Calculations on oxygen vacancy (V_O) close to the interface between amorphous Al2O3 and amorphous InGaZn4O7 (3.0 Å into the amorphous Al2O3 from interface 1, at a site bonded to 3 Al) with TASK (remark: one site in one model; one charge is only metastable; the defect moves or rebonds away from this site; includes a wider rearrangement of the stack; not converged with the cell's size; a lower structure may be missing; the same calculation in HSE06 missed its lab check) yield an Et − Ev (+2/+1), a-InGaZn4O7 of 4.25 eV.

With DFT-r2SCAN, we obtain for an O vacancy near the interface of amorphous HfO2 on amorphous InGaZn4O7 (2.7 Å into the amorphous InGaZn4O7 from interface 1) (remark: one site in one model; one charge is only metastable; includes a wider rearrangement of the stack; a lower structure may be missing; the same calculation in HSE06 missed its lab check) an Et − Ev (+2/+1), a-InGaZn4O7 of 2.58 eV.